Simulation summary

| Crystal | Space group | System | Functional | Formation energy [eV] |
|---|---|---|---|---|
| Ca1 Co1 Ga6 | P4/mmm | neutral V_Ca, 32-site supercell, all Δμ = 0 relative to the elemental phases | DFT-PBEsol | 2.66 |